Task: estimate the r2SCAN+rVV10 result for the band of the rock of CH2 bonded to three Ru (mixed with the wag of CH2 bonded to three Ru; one mode per cell) at the reacting site after the step Me* → CH2* + H* (earlier: Me is adsorbed alone) on Ru(0001) with no preadsorbed species (cell covering 1.0 square nanometres) (remark: the product may have lower forms).
Answer: share of the named motion in the band 64 %

Q: What does r2SCAN+rVV10 give for the band of the rock of CH2 bonded to C and Ir (mixed with the skeletal bend at C bonded to three C and Ru; twist of CH2 bonded to C and Ir; one mode per cell) at the reacting site after the step Ru(EtCp)2 → C14H17Ru* + H* (Ru(EtCp)2 dissociates at a C-H bond of an ethyl's CH3) on Ir(111) with no preadsorbed species (cell covering 1.0 square nanometres) (remark: the product may have lower forms)?
A: The share of the named motion in the band is 35 %.

Q: What does r2SCAN+rVV10 give for the band of the bend of OH bonded to Si (2 modes per cell) at the reacting site before the step O-HfI3* + H2S → O-HfI2(SH)* + HI (earlier: HfI4 binds at O-H and loses I as HI) on α-cristobalite SiO2(101) with a single-silanol density of 4.9 nm⁻² (cell covering 1.6 square nanometres)?
A: The share of the named motion in the band is 72 %.

Q: What does r2SCAN+rVV10 give for the band of the Si-C stretch of CH3 bonded to Si (mixed with the rock of CH3 bonded to Si; 2 modes per cell) at the reacting site after the step O-H* + SiMe2(NMe2)2 → O-SiMe2(NMe2)* + HNMe2 on hydroxylated monoclinic HfO2(-111) slab carrying 2.3 bridging and 2.3 terminal OH groups per square nanometer (cell covering 1.3 square nanometres) (remark: the product may have lower forms)?
A: The share of the named motion in the band is 58 %.

Q: What does r2SCAN+rVV10 give for the band of the Si-N stretch of NH bonded to Hf and Si (one mode per cell) at the reacting site after the step N-H* + HfCl4 → N-HfCl3* + HCl on Si(100)-(2×1) surface made up of H–Si–Si–NH2 dimers with all NH2 groups on one side of the row (cell covering 1.2 square nanometres) (remark: the product may have lower forms)?
A: The share of the named motion in the band is 73 %.

Task: estimate the r2SCAN+rVV10 result for the band of the rock of CH3 bonded to Si (mixed with the antisymmetric Si-C stretch of CH3 bonded to Si; the 3rd highest in wavenumber of 3 such; one mode per cell) at the reacting site before the step O-H* + O-SiMe2(NMe2)* → (O)2SiMe2* + HNMe2 (earlier: SiMe2(NMe2)2 binds at O-H and loses NMe2 as HNMe2) on amorphous InGaZnO4 with 6.9 OH/nm² (cell covering 1.2 square nanometres) (remark: one small patch, and a learned potential made the glass).
Answer: share of the named motion in the band 54 %

Q: What does r2SCAN+rVV10 give for the band of the antisymmetric deformation of CH3 bonded to three Mo (mixed with the umbrella of CH3 bonded to three Mo; the lower in wavenumber of 2 such; one mode per cell) at the reacting site before the step Me* → CH2* + H* (earlier: Me is adsorbed alone) on bare Mo(110) (1.1 nm² cell)?
A: The share of the named motion in the band is 75 %.

Q: What does r2SCAN+rVV10 give for the band of the wag of CH2 bonded to C and N (3 modes per cell) at the reacting site after the step Si-H* + Hf(NEtMe)4 → Si-Hf(NEtMe)3* + HNEtMe on Si0.5Ge0.5(100)-(2×1), with one H on each dimer atom (1.2 nm² cell) (remark: one random arrangement of the alloy; the product may have lower forms)?
A: The share of the named motion in the band is 70 %.

Q: What does r2SCAN+rVV10 give for the band of the bend of OH bonded to Si (mixed with the rock of NH2 bonded to Si; antisymmetric Si-N stretch of NH bonded to two Si; the 3rd highest in wavenumber of 3 such; one mode per cell) on amorphous Si2N2O with 1.7 NH2/nm², 3.4 OH/nm² and 3.4 NH/nm² (cell covering 1.2 square nanometres) (remark: one small patch, and a learned potential made the glass)?
A: The share of the named motion in the band is 39 %.

Task: estimate the r2SCAN+rVV10 result for the band of the wag of NH2 bonded to Si (one mode per cell) at the reacting site before the step N-H* + N-Hf(NH2)3* → (N)2Hf(NH2)2* + NH3 (earlier: HfCl4 binds at N-H and loses Cl as HCl, then NH3 replaces the grafted group's Cl with NH2, releasing HCl (three times)) on β-Si3N4(0001) surface terminated with 6.0 NH2 and 6.0 NH per nm² (cell covering 1.5 square nanometres) (remark: less sure, as it couples to atoms that were held).
Answer: share of the named motion in the band 61 %

Q: What does r2SCAN+rVV10 give for the band of the bend of OH bonded to two Al (mixed with the Al-O stretch of O bonded to two Al and Zn; the 3rd highest in wavenumber of 4 such; 4 modes per cell) at the reacting site after the step O-SiMe3* + ZnEt2 → O-ZnEt* + SiMe3Et (earlier: SiMe3(NMe2) binds at O-H and loses NMe2 as HNMe2) on hydroxylated α-Al2O3(0001) surface with 15.3 bridging OH groups per nm² (cell covering 1.4 square nanometres) (remark: the product may have lower forms; less sure, as it couples to atoms that were held)?
A: The share of the named motion in the band is 48 %.

Q: What does r2SCAN+rVV10 give for the band of the rock of NH2 bonded to Al (6 modes per cell) at the reacting site before the step N-H* + HfCl4 → N-HfCl3* + HCl on AlN(10-10) fully covered with Al–NH2 and N–H groups (one adsorbate per top-layer Al or N) (cell covering 0.9 square nanometres)?
A: The share of the named motion in the band is 67 %.

Q: What does r2SCAN+rVV10 give for the band of the bend of OH bonded to two Zr (mixed with the antisymmetric Zr-O stretch of OH bonded to two Zr; symmetric Zr-O stretch of OH bonded to two Zr; the 4th highest in wavenumber of 4 such; 5 modes per cell) on hydroxylated monoclinic ZrO2(001), with 7.5 bridging OH per nm² (1.1 nm² cell) (remark: less sure, as it couples to atoms that were held)?
A: The share of the named motion in the band is 56 %.

Q: What does r2SCAN+rVV10 give for the band of the bend of CH bonded to two C and Ru (mixed with the bend of CH bonded to two C; the 3rd highest in wavenumber of 6 such; 3 modes per cell) at the reacting site after the step RuCp2 → Ru(C5H5)* + C5H5* on Al(111) with no preadsorbed species (cell covering 1.1 square nanometres) (remark: the product may have lower forms)?
A: The share of the named motion in the band is 51 %.

Task: estimate the r2SCAN+rVV10 result for the band of the antisymmetric deformation of CH3 bonded to C (2 modes per cell) at the reacting site after the step Ge-H* + Hf(NEtMe)4 → Ge-NEtMe* + HfH(NEtMe)3 on H/Ge(100)-(2×1) at 1 ML coverage (one H on each dimerized Ge) (cell covering 1.3 square nanometres) (remark: the product may have lower forms).
Answer: share of the named motion in the band 74 %